Simulation summary

At the scalar-relativistic ωB97M-V level, an isolated pair of neutral Mo and Hg atoms (lowest electronic state found, relative to the separate atoms) (remark: not checked against measurements) shows a pair potential V(r) at r = 0.4 Å of 7687.6 eV, a pair potential V(r) at r = 0.45 Å of 5360.8 eV, a pair potential V(r) at r = 0.5 Å of 3822.5 eV, a pair potential V(r) at r = 0.6 Å of 2097.5 eV, a pair potential V(r) at r = 0.7 Å of 1223.0 eV and a pair potential V(r) at r = 0.8 Å of 726.1 eV.

At the scalar-relativistic MP2 level, an isolated pair of neutral Ni and Ga atoms (lowest electronic state found, relative to the separate atoms) (remark: not checked against measurements) shows a pair potential V(r) at r = 0.25 Å of 9039.4 eV, a pair potential V(r) at r = 0.3 Å of 5886.0 eV, a pair potential V(r) at r = 0.7 Å of 435.0 eV, a pair potential V(r) at r = 0.8 Å of 259.0 eV, a pair potential V(r) at r = 0.9 Å of 155.4 eV and a pair potential V(r) at r = 1 Å of 94.32 eV.

At the scalar-relativistic r2SCAN level, an isolated pair of neutral Ne and Se atoms (lowest electronic state found, relative to the separate atoms) (remark: not checked against measurements) shows a pair potential V(r) at r = 1.6 Å of 4.432 eV, a pair potential V(r) at r = 1.8 Å of 2.660 eV, a pair potential V(r) at r = 2 Å of 1.542 eV, a pair potential V(r) at r = 2.2 Å of 0.749 eV, a pair potential V(r) at r = 2.4 Å of 0.350 eV and a pair potential V(r) at r = 2.6 Å of 0.154 eV.

According to scalar-relativistic MP2, an isolated pair of neutral Rb and Tl atoms (lowest electronic state found, relative to the separate atoms) (remark: not checked against measurements) has a pair potential V(r) at r = 1 Å of 269.8 eV.

At the scalar-relativistic r2SCAN level, an isolated pair of neutral Se and Ta atoms (lowest electronic state found, relative to the separate atoms) (remark: not checked against measurements; lacks spin-orbit coupling, which matters here) shows a pair potential V(r) at r = 1 Å of 192.5 eV, a pair potential V(r) at r = 1.1 Å of 122.5 eV, a pair potential V(r) at r = 1.2 Å of 78.90 eV, a pair potential V(r) at r = 1.3 Å of 50.13 eV, a pair potential V(r) at r = 1.4 Å of 31.00 eV and a pair potential V(r) at r = 1.5 Å of 18.03 eV.

At the scalar-relativistic ωB97M-V level, an isolated pair of neutral B and V atoms (lowest electronic state found, relative to the separate atoms) (remark: not checked against measurements) shows a pair potential V(r) at r = 1.4 Å of 0.578 eV, a pair potential V(r) at r = 1.5 Å of -0.421 eV and a pair potential V(r) at r = 1.6 Å of -0.922 eV.

At the scalar-relativistic MP2 level, an isolated system of one neutral fluorine atom and one neutral silicon atom (lowest state found, referenced to the free atoms) (remark: not checked against measurements) shows a pair potential V(r) at r = 1.4 Å of -5.323 eV.

According to scalar-relativistic PBE0, an isolated system of one neutral phosphorus atom and one neutral tungsten atom (lowest state found, referenced to the free atoms) (remark: not checked against measurements) has a pair potential V(r) at r = 0.6 Å of 847.7 eV, a pair potential V(r) at r = 0.7 Å of 499.8 eV and a pair potential V(r) at r = 0.8 Å of 308.7 eV.

At the scalar-relativistic CCSD(T) level, an isolated pair of neutral Kr and La atoms (lowest electronic state found, relative to the separate atoms) (remark: not checked against measurements) shows a pair potential V(r) at r = 3 Å of 0.278 eV, a pair potential V(r) at r = 3.25 Å of 0.142 eV and a pair potential V(r) at r = 3.5 Å of 0.087 eV.

According to scalar-relativistic PBE0, an isolated pair of neutral I and Os atoms (lowest electronic state found, relative to the separate atoms) (remark: not checked against measurements) has a pair potential V(r) at r = 0.4 Å of 8608.8 eV, a pair potential V(r) at r = 0.45 Å of 5976.9 eV, a pair potential V(r) at r = 0.5 Å of 4296.1 eV, a pair potential V(r) at r = 0.6 Å of 2382.0 eV, a pair potential V(r) at r = 0.7 Å of 1372.9 eV and a pair potential V(r) at r = 0.8 Å of 815.0 eV.

According to scalar-relativistic LDA, an isolated system of one neutral potassium atom and one neutral iridium atom (lowest state found, referenced to the free atoms) (remark: not checked against measurements; lacks spin-orbit coupling, which matters here) has a pair potential V(r) at r = 1.6 Å of 4.804 eV, a pair potential V(r) at r = 1.8 Å of 0.100 eV, a pair potential V(r) at r = 2 Å of -1.349 eV and a pair potential V(r) at r = 2.2 Å of -2.125 eV.

At the scalar-relativistic LDA level, an isolated pair of neutral B and Ir atoms (lowest electronic state found, relative to the separate atoms) (remark: not checked against measurements; lacks spin-orbit coupling, which matters here) shows a pair potential V(r) at r = 1.3 Å of -0.264 eV, a pair potential V(r) at r = 1.4 Å of -3.855 eV and a pair potential V(r) at r = 1.5 Å of -5.815 eV.

According to scalar-relativistic LDA, an isolated pair of neutral Ar and Tl atoms (lowest electronic state found, relative to the separate atoms) (remark: not checked against measurements; lacks spin-orbit coupling, which matters here) has a pair potential V(r) at r = 1 Å of 169.3 eV, a pair potential V(r) at r = 1.1 Å of 112.9 eV, a pair potential V(r) at r = 1.2 Å of 76.57 eV, a pair potential V(r) at r = 1.3 Å of 52.39 eV, a pair potential V(r) at r = 1.4 Å of 36.04 eV and a pair potential V(r) at r = 1.5 Å of 24.88 eV.

At the scalar-relativistic r2SCAN level, an isolated system of one neutral xenon atom and one neutral thallium atom (lowest state found, referenced to the free atoms) (remark: not checked against measurements; lacks spin-orbit coupling, which matters here) shows a pair potential V(r) at r = 3.25 Å of 0.032 eV and a pair potential V(r) at r = 3.5 Å of -0.037 eV.

According to scalar-relativistic Hartree-Fock, an isolated system of one neutral ruthenium atom and one neutral tungsten atom (lowest state found, referenced to the free atoms) (remark: not checked against measurements; lacks spin-orbit coupling, which matters here) has a pair potential V(r) at r = 1.1 Å of 135.7 eV, a pair potential V(r) at r = 1.2 Å of 82.65 eV, a pair potential V(r) at r = 1.3 Å of 50.19 eV, a pair potential V(r) at r = 1.4 Å of 30.40 eV, a pair potential V(r) at r = 1.5 Å of 18.41 eV and a pair potential V(r) at r = 1.6 Å of 11.43 eV.

At the scalar-relativistic r2SCAN level, an isolated system of one neutral boron atom and one neutral cesium atom (lowest state found, referenced to the free atoms) (remark: not checked against measurements) shows a pair potential V(r) at r = 1.2 Å of 30.17 eV, a pair potential V(r) at r = 1.3 Å of 20.01 eV, a pair potential V(r) at r = 1.4 Å of 13.26 eV, a pair potential V(r) at r = 1.5 Å of 8.755 eV, a pair potential V(r) at r = 1.6 Å of 5.717 eV and a pair potential V(r) at r = 1.8 Å of 2.155 eV.

According to scalar-relativistic MP2, an isolated system of one neutral magnesium atom and one neutral antimony atom (lowest state found, referenced to the free atoms) (remark: not checked against measurements; less sure, as one determinant describes the pair poorly) has a pair potential V(r) at r = 2.4 Å of 0.241 eV.

At the scalar-relativistic LDA level, an isolated system of one neutral neon atom and one neutral magnesium atom (lowest state found, referenced to the free atoms) (remark: not checked against measurements) shows a pair potential V(r) at r = 0.35 Å of 836.2 eV, a pair potential V(r) at r = 0.4 Å of 590.3 eV, a pair potential V(r) at r = 0.45 Å of 429.1 eV, a pair potential V(r) at r = 0.5 Å of 321.5 eV, a pair potential V(r) at r = 0.6 Å of 197.6 eV and a pair potential V(r) at r = 0.7 Å of 135.9 eV.

At the scalar-relativistic r2SCAN level, an isolated system of one neutral lithium atom and one neutral fluorine atom (lowest state found, referenced to the free atoms) (remark: not checked against measurements) shows a pair potential V(r) at r = 0.05 Å of 5698.4 eV, a pair potential V(r) at r = 0.07 Å of 3666.8 eV, a pair potential V(r) at r = 0.1 Å of 2222.4 eV, a pair potential V(r) at r = 0.125 Å of 1582.4 eV, a pair potential V(r) at r = 0.15 Å of 1172.3 eV and a pair potential V(r) at r = 0.2 Å of 690.5 eV.

According to scalar-relativistic MP2, an isolated system of one neutral calcium atom and one neutral zinc atom (lowest state found, referenced to the free atoms) (remark: not checked against measurements) has a pair potential V(r) at r = 2.8 Å of 0.361 eV, a pair potential V(r) at r = 3 Å of 0.151 eV and a pair potential V(r) at r = 3.25 Å of 0.021 eV.

At the scalar-relativistic MP2 level, an isolated system of one neutral zinc atom and one neutral germanium atom (lowest state found, referenced to the free atoms) (remark: not checked against measurements) shows a pair potential V(r) at r = 2 Å of 0.117 eV and a pair potential V(r) at r = 2.2 Å of -0.317 eV.

At the scalar-relativistic PBE0 level, an isolated system of one neutral phosphorus atom and one neutral bromine atom (lowest state found, referenced to the free atoms) (remark: not checked against measurements) shows a pair potential V(r) at r = 1.1 Å of 66.04 eV, a pair potential V(r) at r = 1.2 Å of 42.63 eV, a pair potential V(r) at r = 1.3 Å of 26.51 eV, a pair potential V(r) at r = 1.4 Å of 15.65 eV, a pair potential V(r) at r = 1.5 Å of 8.457 eV and a pair potential V(r) at r = 1.6 Å of 3.779 eV.

At the scalar-relativistic MP2 level, an isolated pair of neutral As and Pd atoms (lowest electronic state found, relative to the separate atoms) (remark: not checked against measurements) shows a pair potential V(r) at r = 1.6 Å of 6.624 eV, a pair potential V(r) at r = 1.8 Å of 0.465 eV, a pair potential V(r) at r = 2 Å of -1.446 eV and a pair potential V(r) at r = 2.2 Å of -1.679 eV.

At the scalar-relativistic LDA level, an isolated system of one neutral helium atom and one neutral nitrogen atom (lowest state found, referenced to the free atoms) (remark: not checked against measurements) shows a pair potential V(r) at r = 2 Å of 0.133 eV, a pair potential V(r) at r = 2.2 Å of 0.034 eV, a pair potential V(r) at r = 2.4 Å of -0.003 eV and a pair potential V(r) at r = 2.6 Å of -0.015 eV.